orthorhombic AsP2Ta3 (Fdd2) / r2SCAN / density 11.57 g/cm³ / mean distance to the nearest neighbour 2.540 Å / lattice constant a 4.758 Å / lattice constant b 14.27 Å / lattice constant c 11.50 Å / mean distance from Ta to its 6 nearest neighbours 2.560 Å
cubic In2NOTi6 (Fm-3m) / PBEsol / density 6.340 g/cm³ / mean distance to the nearest neighbour 2.241 Å / lattice constant a 8.305 Å / mean distance from N to its 6 nearest neighbours 2.064 Å / mean distance from O to its 6 nearest neighbours 2.089 Å